Computed values

When V dissolved in Mo3Al [Pm-3n, no. 223] (rich limits from the elemental reference phases or the onset of spontaneous vacancy formation, neglecting secondary compound phases) is calculated with PBEsol on r2SCAN geometries (remark: the same calculation in r2SCAN missed its lab check; this route is in doubt), the Q (V_Mo mechanism, equilibrium, Mo-rich, from the most stable site) is 6.64 eV and the activation energy for Mo-vacancy-mediated diffusion at equilibrium under Al-rich conditions, referenced to the most stable site is 6.32 eV. We ran HSE06 on the N-N pair (NO–NO) in HfSiO4 [I41/amd, no. 141] (charge -1, spin 1/2, about C1 symmetry, nucleus: O with 1 Si at 1.62 Å and 2 Hf at 2.18 to 2.23 Å, 2.85 Å from the atom with the most spin) (remark: this charge is never the stable one; the sign means little, as η is near 1) and found that its ¹⁷O quadrupolar coupling constant C_Q is 2.70 MHz and its quadrupolar asymmetry parameter η_Q is 0.92. We ran rev-vdW-DF2 on the reaction Rh(acac)(cod)* + O* → Rh(cyclo[CH2CH2CHCHCH2CHCHCH])(acac)* + OH* on Rh(100) (acac: acetylacetonate, cod: 1,5-cyclooctadiene) (remark: this method missed its lab check) and found that its activation barrier with respect to the separately adsorbed reactants is 1.25 eV. We ran r2SCAN with half a core hole on an O atom (neighbours Zn at 1.97 Å (which has 4 O), In at 2.07 Å (5 O), Zn at 2.10 Å (5 O), Zn at 2.41 Å (4 O); 2.37 Å from the defect) at an O vacancy (charge +2; the missing O was bonded to 2 In and 2 Zn; nearest metals Zn at 2.3 Å, Zn at 2.3 Å, In at 2.7 Å, In at 3.0 Å and Zn at 3.0 Å) in amorphous ternary oxide containing indium and zinc in a mole ratio of 1 to 2 (1 eV broadening, energies calibrated against the measured ZnO peak) (remark: such values missed their lab check; a learned potential made the glass) and found that its rising-edge energy at 0.25 Mb in the O K-edge absorption spectrum is 531.09 eV, its centroid energy of the O K-edge absorption spectrum between 528 and 548 eV is 538.26 eV, its X-ray absorption peak energy E_p (O K edge, 1st of 3 peaks) is 533.4 eV, its O K-edge NEXAFS peak energy (2nd peak out of 3) is 537.4 eV and its energy position of peak 3 of 3 in the O K-edge absorption spectrum is 540.7 eV. We ran PBEsol ΔSCF on r2SCAN+rVV10 geometries on an Al atom (bonded to 3 H and N, and to O of the surface) of intact adsorbed AlH3(NMe3) on hydroxylated (0001) surface of α-Al2O3 with a bridging OH density of 15.3 nm⁻² (adsorbed at an areal density of 0.73/nm²) (remark: its lab check passed, but had no case like this) and found that its Al 2p3/2 core-level shift with respect to the substrate line is 0.02 eV. We ran PBEsol on r2SCAN+rVV10 geometries on wurtzite ZnO(0001) sandwiched between short-circuited Co(0001) electrodes (film of 8 cation planes, hcp Co strained in-plane to the film, abrupt interfaces and a single domain) (remark: not checked against measurements; an electrode reconstructed; carriers spilled into the film in r2SCAN+rVV10, so barriers and fields reflect a pinned band edge, not the interface) and found that its out-of-plane E-field in the film (negative if depolarizing) is 3.9 MV/cm. When a Ge-on-Al substitution (GeAl) in ScAl [Pm-3m, no. 221] is calculated with PBEsol on r2SCAN geometries (remark: not checked against measurements), the defect formation energy of dissolved Ge, chemical potentials fixed by bulk Ge and bulk Al is -0.26 eV. We ran RPBE at r2SCAN's lattice on N on O's site next to Sr on La's site in rhombohedral LaAlO3 [R-3c] (charge +2, C1 symmetry) and found that its interatomic distance d_N–O from the defect N, averaged over 2 adjacent O atoms is 1.499 Å. When MoI4 on CH3-covered, Si-terminated Mo3Si(110) (CH3 coverage 7.4 nm⁻²) (slab cell with a surface area of 1.35 nm²) is calculated with rev-vdW-DF2 (remark: the layer has a lower arrangement that the search missed), the Bader charge on the adsorbate (net) is -0.09 e, the Δφ on adsorption is 0.38 eV and the ω_max of the adsorbate (harmonic) is 255 cm^-1. We ran r2SCAN on Zr on Y's site in cubic Y2O3 [Ia-3] (charge -1, on the Y site with 6 O at 2.25 to 2.33 Å) (remark: such values missed their lab check) and found that its initial-state O 1s core-level binding energy shift relative to the pristine crystal, averaged over 2 atoms at 2.1 Å from the defect center (lower value of 2 inequivalent site types at that distance) is -0.06 eV, its initial-state ΔE_B(O 1s) w.r.t. perfect crystal (one atom at r = 2.1 Å from defect center, higher-valued of 2 site types at this r) is 0.02 eV, its ΔE_B(O 1s) w.r.t. perfect bulk (initial-state approx., 1 atom, 2.2 Å from defect center) is 0.03 eV, its ΔE_B(O 1s) w.r.t. perfect bulk (initial-state approx., 1 atom, 2.3 Å from defect center) is -0.16 eV, its ΔE_B(O 1s) w.r.t. perfect bulk (initial-state approx., 1 atom, 2.7 Å from defect center) is -0.59 eV and its ΔE_B(O 1s) w.r.t. perfect bulk (initial-state approx., 1 atom, 4.0 Å from defect center) is -0.33 eV. When a substrate-free ZrO2 film 6 cation layers thick, cut parallel to the (-111) plane of the monoclinic P21/c crystal (2 Al_Zr and 1 V_O in a bare 2×1 cell of 89 Å², dopants in the first subsurface cation layer) is calculated with r2SCAN+rVV10 (remark: this method missed its lab check), the E_seg (referenced to the film center, negative if favorable) is -0.203 eV per Al. When Pt on Ti's site in amorphous Ti42Si8N50 (mean over sites) is calculated with r2SCAN (remark: not checked against measurements; a learned potential made the glass; some hops don't start from their lowest state; sites were chosen for an easy hop of the host's atom), the activation barrier for a jump into an adjacent vacant Ti site is 0.83 eV. We ran PBEsol on the Co_Cu substitutional defect at the Σ5(310)[001] STGB in fcc Cu (0.20 nm² of boundary per Co atom, tensile test along the boundary normal at T = 0 K, in-plane lattice constants held fixed, 40-site bicrystal, shortest in-plane dimension 3.6 Å, boundary separation 12 Å) (remark: not checked against measurements; usually a few % past an instability) and found that its theoretical strength σ_th (maximum normal stress in tension) is 20.6 GPa. We ran DD-PBE0 on HSE06 geometries on the Al-F pair (AlGe–FO) in α-quartz GeO2 (charge +1, spin 1/2, about C1 symmetry, nucleus: F with 1 Al at 1.77 Å and 1 Ge at 1.88 Å, part of the defect, 2.87 Å from the atom with the most spin) (remark: HSE06, which gave the structure, may spread the hole too far) and found that its ¹⁹F isotropic hfc constant is -8.03 MHz, its anisotropic ¹⁹F hyperfine constant b (A∥ = a + 2b) is 1.35 MHz and its spin-up minus spin-down electron count in the atom's Voronoi cell is -0.001 electrons. When a C atom (bonded to 3 H and C; one of 3 alike) of intact adsorbed GaEt3 on bare GaAs (110) substrate (adsorbed at an areal density of 0.74/nm²) is calculated with r2SCAN on r2SCAN+rVV10 geometries (remark: at best metastable, as a reacted form is lower), the ground-state q_Bader(C) is -0.01 e, the Bader charge on C in the core-hole state, including the charge of the hole is -1.14 e, the Bader electrons gained by the adsorbate upon core-hole creation (overestimates the charge transfer) is 0.16 and the CLS_max − CLS_min for C 1s over like atoms (initial state) is 0.15 eV. We ran ωB97M-V//ωB97X-D3(BJ) on gaseous MoCl5(SMe) (name: pentachloro(methanethiolato)molybdenum) (remark: not checked against measurements; spin-contaminated) and found that its electron affinity at the fixed neutral geometry is 3.88 eV.